First-principles data

Q: What does MS-B86bl give for ZrSnSi2O8 in I-4 (biaxially strained by +3% in the (001) plane)?
A: The E(ε) − E(0) is 22.06 meV/atom and the average in-plane stress (tensile positive) is 11.77 GPa.

Task: estimate the rev-vdW-DF2 result for W4SeTe7 in Pm (ε = +2.4% along [100], all other strain components zero) (remark: doubtful: two programs disagree under rev-vdW-DF2).
Answer: E(ε) − E(0) 5.785 meV/atom

Q: What does PBE0 give for Pb4Cd2Te5Se in C2/m (ε_biax = -3% in the (001) plane, all other strains zero)?
A: The E(ε) − E(0) is 19.03 meV/atom and the average in-plane stress (tensile positive) is -3.434 GPa.

Task: estimate the PBEsol result for La3YLu2O9 in P3m1 (ε_biax = -3% in the (10-10) plane, all other strains zero).
Answer: E(ε) − E(0) 25.81 meV/atom and average in-plane stress (tensile positive) -9.906 GPa